Computed values

LDA predicts that rutile tin dioxide (uniaxially strained by +1.5% along [001]) has a lowest optical phonon at the zone centre (negative if imaginary) of 64.98 cm⁻¹.